First-principles data

* sphalerite-type cadmium telluride, substitutional S impurity at the Te site (S_Te), under the most favourable growth conditions for the dopant, Δμ_S = -1.57 eV and Δμ_Te = -1.03 eV relative to the elemental phases: r2SCAN+rVV10 with HSE06 band edges (remark: the defect may not keep this charge in a larger cell; not checked against measurements) charge-state -1 formation energy (E_F at the VB maximum) 2.66 eV
* bare TiN(100), ordered monolayer of the phosphonic acid C12H24F3O3P (R-PO(OH)2 → RPO3H* + ½ H2, R = 12,12,12-trifluorododecyl), 4.48 molecules per nm², 2 per cell: rev-vdW-DF2 (remark: this kind of calculation missed its lab check; such changes were mostly too negative) change in work function after coating (Δφ) 2.28 eV
* free-standing Hf0.5Zr0.5O2 slab (parent phase: tetragonal P42/nmc, orientation: (100), cation layers: 8), indexed with a = 3.6 Å, b = 3.6 Å, c = 5.2 Å, alternating Hf/Zr layers, coverage of 1 HF per 37 Å² surface cell on each side: HSE06 on r2SCAN+rVV10 geometries (remark: not checked against measurements; it may have no barrier to the lower form; only metastable) E_surf (mean of both faces, relative to the crystal and free HF at 0 K) 0.36 J m-2, total energy referenced to the bulk monoclinic (P21/c) crystal and isolated HF molecules at T = 0 K 228.5 meV per cation
* MIM structure with a monoclinic HfO2(010) dielectric and TiN(001) electrodes, added F atom (bonded to 5 Ti at 2.18 to 2.37 Å; 2.3 Å into the electrode from the electrode's outer plane) at interstitial F (2.3 Å into the electrode from the electrode's outer plane) in a stack: LAK ΔSCF on r2SCAN geometries (remark: atoms' shifts narrowly missed their lab check; one small model of the interface; the stack has a lower, rebuilt form; includes a wider rearrangement of the stack; atoms move off their sites) Fermi-level-referenced F 1s binding energy (calibrated with one measured line) 686.78 eV
* niobium trialuminide (space group No. 139), substitutional K impurity at the Nb site (K_Nb): r2SCAN Bader charge on K 0.42 e, local magnetic moment on K 0 μ_B, defect relaxation volume 17.1 Å3, minimum K-Al distance 2.80 Å
* gas-phase dissociative ionization e⁻ + Mo(NMe2) → Mo + NMe2⁺ (rearranged) + 2 e⁻: B2GP-PLYP-D3(BJ)//ωB97X-D3(BJ) (remark: not checked against measurements) thermochemical threshold at 0 K 8.06 eV
* wurtzite aluminum nitride, S–vacancy complex (S_N–V_Al), charge +1, spin 3/2, about Cs symmetry, nucleus: N with 4 Al at 1.89 Å, 2.87 Å from the atom with the most spin, mean of 2 alike: HSE06 (remark: the ground state is unsure) ¹⁴N isotropic hyperfine coupling constant 1.41 MHz, ¹⁴N dipolar HFCC A_dip (A∥ = A_iso + 2A_dip) 0.78 MHz, ¹⁴N quadrupole coupling constant e²qQ/h 0.12 MHz, EFG asymmetry (V_xx − V_yy)/V_zz 0.82, spin-up minus spin-down electron count in the atom's Voronoi cell 0.039 electrons, N_s↑ − N_s↓ in the atom's PAW sphere 0.002 electrons
* near-interface Ge dangling bond (three O neighbours) with an extra H, GeO2 on Ge(110), 2.0 Å deep in a-GeO2, measured from interface 2: HSE06 (remark: one site in one model) spin-only total magnetic moment of the supercell, charge state 0 0.00 μ_B
* second transition state in the aqueous cleavage of the Si-N bond of Si(NH2)2-NH in the ring Si(NH2)2NH(SiH2NH)3 (a cluster model of silicon nitride) by F⁻, 3 further explicit waters, etchant at 1 mol/L, associative path; at this point: H transfer: ωB97M-V/SMD//B3LYP-D4 Wiberg bond index (WBI) for the Si-N bond to the departing group 0.69, IAO charge on the central Si atom 1.73 e, leaving N atom charge (IAO) -1.17 e
* TiAlN2 (space group No. 141), interstitial Be atom (Be_i), alloy with an ordered atomic arrangement: RPBE on r2SCAN geometries (remark: not checked against measurements) solution energy of Be relative to bulk Be 4.09 eV
* the gas-phase dissociation V(NtBu)Br3 → V(NtBu)Br2 + Br: B2GP-PLYP-D3(BJ)//ωB97X-D3(BJ) (remark: not checked against measurements; the double hybrid and the other functionals disagree; spin-contaminated) bond cleavage energy at 0 K 4.37 eV
* 4H-silicon carbide, interstitial Pt atom (Pt_i), 4H polytype, charge 0, atom: C with 3 Si at 1.78 to 1.90 Å and 1 Pt at 2.00 Å, 2.0 Å from the defect: HSE06 ΔSCF on r2SCAN geometries (remark: such values missed their lab check) ΔE_B(C 1s) relative to the same site in the perfect lattice -0.75 eV, C 1s core-level binding energy shift relative to the average over C sites in the perfect crystal -0.77 eV
* sixth transition state in the aqueous cleavage of the Si-N bond of SiF2-NH in the ring SiF2NH(SiH2NH)3 (a cluster model of silicon nitride) by water (helped by H3PO4), 3 further explicit waters, etchant at 1 mol/L, associative path; at this point: 3 H transfers: ωB97M-V/SMD//B3LYP-D4 Wiberg bond index (WBI) for the Si-N bond to the departing group 0.47, IAO charge on the central Si atom 1.86 e, leaving N atom charge (IAO) -0.94 e
* C (space group Fd-3m), interstitial Cu, neutral, 1 unpaired electron: r2SCAN (remark: rough, as its electronic state depends on the k-points; rough, as an atom is too loosely held to be harmonic; the force constants are rough) spring constant along the Cu–C axis for each of the 2 nearest C atoms 27.9 eV/Å², k_stretch(Cu–C) for the 3rd–4th nearest C 17.8 eV/Å², bond-stretching force constant k between Cu and its 5th closest C atom 14.8 eV/Å², bond-stretching force constant k between Cu and its 6th closest C atom 13.9 eV/Å²
* BiSbTe3 (space group No. 10), substitutional Sn impurity at the Sb site (Sn_Sb), alloy with an ordered atomic arrangement: r2SCAN+rVV10 Bader charge of the Sn atom in charge state -1 0.66 e
* amorphous oxide with a metal composition of In:Ga:Zn = 1:3:6, O atom (bonded to 2 Ga and 1 Zn at 1.84 to 1.99 Å), quenched sample no. 7, free of defects: r2SCAN (remark: such values missed their lab check; a learned potential made the glass) C_Q (e²qQ/h) of ¹⁷O 5.18 MHz, electric-field-gradient (EFG) asymmetry η 0.23
* gaseous As(NMe2)3, name: tris(dimethylamino)arsine: CCSD(T)//ωB97X-D3(BJ) (remark: not checked against measurements) vertical ionization energy 7.61 eV
* B(NH2)(OH)–NHB(NH2)2 cluster model of boron nitride with its B–N bond cleaved by HF plus H3O⁺ in aqueous solution, 3 extra explicit H2O, [preassociated etchant] = 1 M, associative mechanism: LC-ωPBE-D3(BJ)/SMD//B3LYP-D4 (remark: this method missed its lab check; no saddle was found, so a constrained structure stands in for it) TS3 free energy vs. free reactants (B-N bond rupture, 25 °C) -13.5 kJ/mol
* transition state in the aqueous oxidation of the Si-B bond of SiH2(OH)-BH3⁻ (a cluster model of boron-doped silicon) by H2O2 with HF, 3 further explicit waters, etchant at 1 mol/L, its parts already together, one-step oxidation; at this point: Si-O forms, B-O forms, Si-B breaks, O-O breaks and H transfer: ωB97M-V/SMD//B3LYP-D4 (remark: probably too high, as this functional overestimates saddles with a long O-O bond) Wiberg bond index (WBI) for the Si-B bond to the departing group 0.80, IAO charge on the central Si atom 1.00 e, leaving B atom charge (IAO) -0.61 e, bond order (Wiberg) of the nascent Si–O bond 0.28
* MgZnSe2 (space group P-4m2), Ta on Mg's site, an ordered alloy: r2SCAN+rVV10 with HSE06 band edges (remark: a charge may not be stable) lower limit of the stable charge states -1 e
* Co (space group Fm-3m), solute Al on the (111) surface, unreconstructed, with the B step (close-packed, with a triangular microfacet), on the vicinal (332) surface with terraces 11.3 Å wide, one Al per 7.3 Å of step, with Al in place of a top-layer Co atom in the terrace's middle: PBEsol height relative to the unrelaxed terrace 0.23 Å, minimum Al-Co distance 2.48 Å
* a-GaZnO (Ga:Zn = 1:2), Zn atom (bonded to 4 O at 1.90 to 2.21 Å), quenched sample no. 3, free of defects: HSE06 on r2SCAN geometries (remark: such values missed their lab check; a learned potential made the glass; the sign means little, as η is near 1) C_Q (e²qQ/h) of ⁶⁷Zn -26.6 MHz
* t-phase ZrO2 (P42/nmc) with 3.12% Zn (cation-site basis) and 1.56% compensating O vacancies (O-site basis), epitaxially strained to the (111) plane of the polar phase at +2% biaxial strain, in its own lowest-energy orientation, single Zr31ZnO63 SQS: HSE06 on r2SCAN+rVV10 geometries (remark: the same calculation in r2SCAN+rVV10 missed its lab check; the tetragonal cell is distorted, and is tetragonal only on average) energy difference from the polar Pca2_1 film, E − E_film(Pca2_1) 0.3 meV per formula unit
* initially clean GaAs(110) after adsorption of 5.9 F atoms per nm², 1.35 nm² slab cell: r2SCAN+rVV10 (remark: a rebuilt layer, which a real surface needn't reach; from a provisional projection) initial-state average ICOHP of the back bonds to As left unbroken, for surface Ga that gains 1 added F neighbours -5.17 eV, bond-averaged ICOHP for intact back bonds from surface Ga with 1 added F to neighboring As, after modification -5.08 eV
* amorphous oxide with a metal composition of In:Ga:Zn = 5:1:6, Zn atom (bonded to 4 O; 3.71 Å from the defect) at two interstitial H from a split H2 (charge 0; as one H on metal and a hydroxyl; the metals nearest to either H are Zn at 1.7 Å, Zn at 1.8 Å, In at 2.7 Å, Zn at 2.7 Å and Zn at 2.7 Å): HSE06 on r2SCAN geometries (remark: such values missed their lab check; a learned potential made the glass) C_Q (e²qQ/h) of ⁶⁷Zn 42.9 MHz
* O2* → 2 O* over amidinate-covered Ir(111) at a Me-amd density of 2.5 nm⁻², 1.61 nm² cell, Me-amd: N,N'-dimethylacetamidinate: r2SCAN+rVV10//rev-vdW-DF2 (remark: the same calculation in rev-vdW-DF2 missed its lab check on clean surfaces' barriers; any barrier to entering the layer is left out) transition-state energy referenced to the vapour-phase reactant -1.74 eV
* tungsten (space group No. 223), C bound to a monovacancy, most stable of the inequivalent W sites, vacancies equilibrated, in CH4/H2 at 1 bar each, assuming no compound precipitates: PBEsol on rescaled r2SCAN geometries (remark: not checked against measurements) log₁₀ solubility of C (C/host atomic ratio) at 100 °C -56.2, log₁₀ solubility of C (C/host atomic ratio) at 400 °C -28.4, log₁₀ solubility of C (C/host atomic ratio) at 800 °C -15.3
* indium gallium zinc oxide (space group No. 160), substitutional Gd impurity at the Zn site (Gd_Zn), ordered structure, charge state +1, phonon-carrier scattering neglected, defect concentration 1×10²⁰ cm⁻³, directionally averaged: HSE06 (partly with r2SCAN force constants) + T-matrix and Boltzmann transport (remark: the same calculation in r2SCAN missed its lab check on dopants that give free carriers; the real, disordered material conducts heat much less well) lattice thermal conductivity at 300 K with defect scattering from the mass difference only 20.1 W/mK
* dimolybdenum carbide (space group No. 60), interstitial N diffusion, stable site: N in place of C, C pushed out, slowest path, the [100] direction: r2SCAN+rVV10 + harmonic transition-state theory on rescaled r2SCAN geometries and vibrations (remark: not checked against measurements; the lowest interstitial has a host atom off its site, which may take a high barrier to reach; in the undisturbed crystal it would dissolve less, bind to vacancies more strongly and perhaps move faster; one saddle of the network is mostly a move of host atoms, with an assumed prefactor; most of the impurity would be trapped at vacancies, so a measured diffusivity would be lower; reaching this path from the most stable site may cost more) log10 of the diffusion coefficient in m²/s at 100 °C -41.2, log10 of the diffusion coefficient in m²/s at 400 °C -25.9, log10 of the diffusion coefficient in m²/s at 800 °C -18.9, diffusion E_a (local Arrhenius slope, 400 °C) 2.53 eV, log10 of the diffusion pre-exponential factor D_0 (m²/s) at 400 °C -7.0
* ligand redistribution Ir(CH3)3F3(g) + Al(CH3)3(g) → Ir(CH3)4F2(g) + Al(CH3)2F(g): ωB97M-V//ωB97X-D3(BJ) (remark: not checked against measurements; strong spin-orbit coupling is left out) Δ_rH(298 K) -159.2 kJ/mol, ΔG_r at 1 bar and 100 °C -159.6 kJ/mol, ΔG_r at 1 bar and 200 °C -159.9 kJ/mol, ΔG_r at 1 bar and 300 °C -160.1 kJ/mol, ΔG_r at 1 bar and 400 °C -160.4 kJ/mol
* polar o-phase (Pca21) ZrO2 (111) film with 6 layers of metal ions and vacuum on both sides, polarization along c, 1 OH⁻ added on the face P points toward and 1 H⁺ on the face it points away from, 2 Al replacing Zr with 1 O vacancy per 46 Å² cell, dopants in the first cation layer of the face P points toward: PBEsol on r2SCAN+rVV10 geometries (remark: the same calculation in r2SCAN+rVV10 missed its lab check; includes a lasting rearrangement of the host) ΔE_seg vs. mid-slab site (< 0 if segregation is favored) -0.727 eV per Al
* monoclinic zirconium dioxide (space group No. 14), substitutional Pb impurity at the Zr site (Pb_Zr), total magnetic moment 1 μB for q = -1 and 0 μB for q = -2: HSE06 (remark: one charge is never the lowest (negative U); such energies were too low in their lab check) vertical transition energy for radiative electron capture, initial charge state -1 1.40 eV, E_abs for electron photoemission to the conduction band from q = -2 (vertical) 3.40 eV